Calculations on ordered In0.375Ga0.625P [Pm, #6] with PBEsol yield a mean P-site bond distance (CN = 4) of 2.427 Å.

Calculations on ordered In0.2Ga0.8P0.6Sb0.4 [Cm, #8] with PBEsol yield a mean P-site bond distance (CN = 4) of 2.432 Å.

Calculations on InGa2AlP4 [Pm] with PBE yield a mean P-site bond distance (CN = 4) of 2.435 Å.